Calculated properties

Task: estimate the r2SCAN meta-GGA result for cubic Ni4Cu3TmO12 (Im-3, #204).
Answer: resistivity–mean free path product 31.0 10⁻¹⁶ Ω m², best-axis ρλ product 31.0 10⁻¹⁶ Ω m², (ρλ)_max (worst axis) 31.0 10⁻¹⁶ Ω m² and current spin polarization P (majority minus minority) 100 %